Simulation summary

DFT-r2SCAN predicts that an O atom (of a hydroxyl; neighbours Ga at 1.97 Å (which has 5 O), In at 2.22 Å (6 O), In at 2.36 Å (6 O); H at 1.007 Å; 1.01 Å from the defect) at interstitial H (charge -1; as a hydroxyl; nearest metals Ga at 2.4 Å, In at 2.7 Å, Ga at 2.8 Å, Ga at 3.0 Å and Ga at 3.0 Å) in amorphous In-Ga-Zn oxide (In:Ga:Zn = 3:2:1) (remark: not checked against measurements; a learned potential made the glass; metals trap two of the electrons, and in HSE06 such forms are almost never as stable as charge +1; without the cell's charged background, about 0.2 eV higher per unit of positive charge; with the core hole its sign may differ) has an O 1s XPS binding energy shift (initial-state approximation) referenced to the mean of all O sites in the defect-free film of 0.42 eV and an initial-state O 1s core-level shift (CLS) from the same atom's binding energy in the pristine structure of 1.34 eV.